Computed values

monoclinic HfO2, Ag_Hf, charge -2, spin 1/2, about C1 symmetry, nucleus: Ag with 4 O at 2.06 to 2.23 Å, part of the defect and with the most spin
functional: r2SCAN on HSE06 geometries
net unpaired spin inside the atomic Voronoi polyhedron: 0.487 electrons

a-SiO2 carrying 2.1 trimethylsilyloxy groups and 2.1 OH per square nanometre, C atom (in C5H9N2, which has no bond to the surface; bonded to 3 H and N; C-N 1.46 Å) of reacted 1,3-dimethylimidazol-2-ylidene (turned into C5H9N2 (with H from the slab, with no bond to the surface)), 0.69 nm⁻² coverage
functional: r2SCAN on r2SCAN+rVV10 geometries
remark: one small patch, and a learned potential made the glass; the surface is metastable, as it has a lower form; other products may be lower
Bader charge on C in the ground state: 0.26 e
final-state Bader charge of C, including the core-hole charge: -0.75 e
adsorbate's uptake of Bader electrons in response to core ionisation (overstates the charge transfer): 0.09